{"compound": "V2Mn", "space_group": "I4/mmm, tetragonal", "method": "PBEsol", "lowest ω_opt(Γ) (< 0 if imaginary) [1/cm]": 228.9}
{"compound": "MoSi2-type Ti2Pd", "space_group": "I4/mmm", "system": "-0.75% uniaxial strain along [100]", "method": "HSE06", "lowest ω_opt(Γ) (< 0 if imaginary) [1/cm]": 150.3}